Calculated properties

Calculations on the reaction Ta(NH)I4* → Ta(HI)NI3* on N-terminated ε-TaN(10-11) with RPBE//rev-vdW-DF2 (remark: this method puts whole depositions too far uphill) yield a reaction energy relative to isolated adsorbed species, without coadsorbate interactions of 1.22 eV.
With RPBE//rev-vdW-DF2, we obtain for SiH2Cl2(ads) → SiH2Cl(ads) + Cl(ads) on Me-amd-precovered (1.9 nm⁻²) Ni/Si-terminated NiSi(111) (1.54 nm² cell, Me-amd: N,N'-dimethylacetamidinate) (remark: not checked against measurements; an adsorbed state may be short-lived; the layer rearranges into a higher form than its reference, and a lower one may exist; the search may have missed a lower arrangement of the layer) a reaction energy relative to isolated adsorbed species, without coadsorbate interactions of -1.83 eV.
With optB88-vdW//rev-vdW-DF2, we obtain for the reaction Al(C2H5)(acac)* → Al(acac)* + C2H5* on Al/Cu-terminated η2-CuAl(001) (axes b < c < a) (acac: acetylacetonate) (remark: this method puts whole depositions too far uphill) a reaction energy relative to isolated adsorbed species, without coadsorbate interactions of 0.47 eV.
With rev-vdW-DF2, we obtain for CHC* dissociation to C2* + H* on the Ru/Si termination of CsCl-type RuSi(110), Si-precovered at 14.4 nm⁻² (0.97 nm² surface supercell) (remark: not checked against measurements; an adsorbed state may be short-lived; the surface itself rearranges) a reaction energy relative to isolated adsorbed species, without coadsorbate interactions of 0.70 eV.
Calculations on the reaction Si-N + HCl → Si-Cl + H-N of one molecule with one Si-N bond in amorphous Si2N2O (mean over 3 typical bonds) with PBE0-D3(BJ) on r2SCAN+rVV10 geometries (remark: the same calculation in r2SCAN+rVV10 missed its lab check on reaction energies; a learned potential made the glass; many such bonds gave no path; at some sites the attacked bond doesn't fully break) yield a reaction energy relative to the gas-phase molecule and the pristine glass (negative = exothermic) of 1.02 eV.
With optB88-vdW//rev-vdW-DF2, we obtain for the reaction Hf(NH2)CpCl3* → Hf(HCl)Cp(NH)Cl2* on Hf/N-terminated HfN(100) (remark: this method puts whole depositions too far uphill; an adsorbate's ring lies on the surface, and has nearly left its metal) a reaction energy relative to isolated adsorbed species, without coadsorbate interactions of 1.72 eV.
With rev-vdW-DF2 on r2SCAN+rVV10 geometries, we obtain for the reaction Si-C + HCl → Si-Cl + H-C of one molecule with one Si-C bond in hydrogenated a-SiC containing 42 atom % H (Si40C44H60 supercell) (selected Si–C bond, r = 1.88 Å, low TS energy, Si (attacked) bound to 3 C and 1 Si, C (leaving) bound to 2 H and 2 Si at 111°, 111° and 112° to the bond) (remark: the same calculation in r2SCAN+rVV10 missed its lab check on reaction energies; the glass is a bond-switching model) a reaction energy relative to the gas-phase molecule and the pristine glass (negative = exothermic) of -0.62 eV.
Calculations on the reaction Cu(hfac)2* → Cu(hfac)* + hfac* on Al/Cu-terminated θ-CuAl2(101) (hfac: hexafluoroacetylacetonate) with r2SCAN+rVV10//rev-vdW-DF2 (remark: this method puts whole depositions too far uphill; a bond is so stretched that an adsorbate may be little more than its pieces; the surface itself rearranges) yield a reaction energy relative to isolated adsorbed species, without coadsorbate interactions of -1.68 eV.
Calculations on the reaction Si2Cl6 → SiCl3* + SiCl3* (dissociative adsorption; SiCl3 = trichlorosilyl) on adsorbate-free GaAs(110) (surface cell area 1.35 nm²) with ωB97M-V//r2SCAN+rVV10 (remark: not checked against measurements) yield a reaction energy ΔE, separated reactants → product of -1.61 eV.
Calculations on the etch step *NH2 + *NH → *N + NH3(g) (NH3 forming from NH2 and a neighbouring NH; once the site has reacted with 3 HBr) on bare AlN(10-10) slab (0.93 nm² supercell) with RPBE//r2SCAN+rVV10 (remark: not checked against measurements; other bonds change too; the initial surface may have a lower form) yield a reaction energy (to the separated products, at the best site found) of 3.26 eV.
With optB88-vdW//rev-vdW-DF2, we obtain for the reaction CH3CH(CH3)NCCH3* → CH3CH(CH2)NCCH3* + H* on Co/Si-terminated CoSi2(110) (remark: not checked against measurements) a reaction energy relative to isolated adsorbed species, without coadsorbate interactions of 0.34 eV.
With r2SCAN+rVV10, we obtain for the reaction Br* + H* → HBr(g) (recombinative desorption) at the two atoms of the upper terrace's last dimer (Si-Br and Si-H) on otherwise hydrogen-terminated Si(001) 2x1 surface with rebonded SB-type steps (surface cell area 4.73 nm²) (remark: not checked against measurements; a structure isn't fully relaxed) an energy change of reaction, final state = separated products of 3.01 eV.
Calculations on CH2CH(ads) → C2H2(ads) + H(ads) on Al-terminated NiAl(100) with optB88-vdW//rev-vdW-DF2 (remark: not checked against measurements) yield a reaction energy relative to isolated adsorbed species, without coadsorbate interactions of -0.40 eV.
Calculations on CF3C(O)CO* dissociation to CC(CF3)O* + O* at the (100) surface of iridium with optB88-vdW//rev-vdW-DF2 (remark: not checked against measurements) yield a reaction energy relative to isolated adsorbed species, without coadsorbate interactions of 0.06 eV.
With rev-vdW-DF2, we obtain for the dissociation of adsorbed SiH2Cl2 into adsorbed SiHCl2 and H on the Br-covered, Si-terminated NbSi2(10-12) surface (6.5 Br nm⁻²) (1.53 nm² surface supercell) (remark: not checked against measurements; the surface itself rearranges; an adsorbed state may be short-lived) a reaction energy relative to isolated adsorbed species, without coadsorbate interactions of 0.39 eV.
Calculations on MoO2I* dissociation to MoOI* and O* on Mo/Si-terminated t-MoSi2(110) with RPBE//rev-vdW-DF2 (remark: this method puts whole depositions too far uphill) yield a reaction energy relative to isolated adsorbed species, without coadsorbate interactions of -0.06 eV.
With rev-vdW-DF2, we obtain for the reaction SiH3CH3* → SiH2CH3* + H* on Co/Si-terminated CoSi(100) precovered with 3.4 CH2CHCH2 per nm² (1.17 nm² cell) (remark: not checked against measurements; the layer rearranges into a higher form than its reference, and a lower one may exist) a reaction energy relative to isolated adsorbed species, without coadsorbate interactions of -0.02 eV.
Calculations on the ligand transfer O* + PF5 → O-PF4* + F*, which hands F to a top Si atom (originally bonded to 4 O) on a-SiO2 with free OH at 1.4 per nm² (surface unit cell of 1.45 nm²) with rev-vdW-DF2//r2SCAN+rVV10 (remark: not checked against measurements; one patch of a glass that a learned potential made; other bonds change too; the site is in a strained three-membered ring; the surface is metastable, as it has a lower form) yield a ΔE_rxn (separated reactants → product) of -1.84 eV.
Calculations on the bond-breaking step that turns adsorbed RuH(PF3)3 into adsorbed Ru(PF3)3 plus hydrogen adatom on Al/Ru-terminated RuAl(110) with RPBE//rev-vdW-DF2 (remark: this method puts whole depositions too far uphill) yield a reaction energy relative to isolated adsorbed species, without coadsorbate interactions of -0.15 eV.
With PBE0-D3(BJ) on r2SCAN+rVV10 geometries, we obtain for the reaction P=O + H2 → P(H)-OH of one molecule with one P=O bond in phosphosilicate glass with one P to eight Si (modelled as Si32P4O74) (at one 1.45 Å bond picked for a low product, with the attacked P bonded to 4 O, and the double bond's O to 1 P) (remark: the same calculation in r2SCAN+rVV10 missed its lab check on reaction energies; the glass is a bond-switching model) a reaction energy relative to the gas-phase molecule and the pristine glass (negative = exothermic) of 0.45 eV.
Calculations on SiBr2N(CH3)2(ads) → SiBrN(CH3)2(ads) + Br(ads) on C54-TiSi2(131) (Si/Ti termination, a < b < c) with RPBE//rev-vdW-DF2 (remark: not checked against measurements; a bond is so stretched that an adsorbate may be little more than its pieces; a pose with a barely broken bond is lower) yield a reaction energy relative to isolated adsorbed species, without coadsorbate interactions of -0.39 eV.
Calculations on CH2* dissociation to CH* and H* on the Al/Rh-terminated RhAl(110) surface at a preadsorbed Al(CH3) coverage of 5.9 nm⁻² (1.01 nm² surface supercell) with r2SCAN+rVV10//rev-vdW-DF2 (remark: not checked against measurements; an adsorbed state may be short-lived) yield a reaction energy relative to isolated adsorbed species, without coadsorbate interactions of 0.60 eV.
With r2SCAN+rVV10, we obtain for the reaction O-H* + O-Mg(EtCp)* → (O)2Mg* + EtCpH (later ligand exchange; following O-H* + Mg(EtCp)2 → O-Mg(EtCp)* + EtCpH; the grafted Mg is bonded to one O and two OH of the surface) on hydroxylated MgO(111), with 13.1 bridging OH per nm² (0.91 nm² surface cell) (remark: not checked against measurements) an energy of reaction including desorption of the gaseous product of 2.81 eV.
With rev-vdW-DF2, we obtain for NiI2(ads) → NiI(ads) + I(ads) on Al-terminated Ni2Al3(10-11) (remark: this method puts whole depositions too far uphill) a reaction energy relative to isolated adsorbed species, without coadsorbate interactions of -0.06 eV.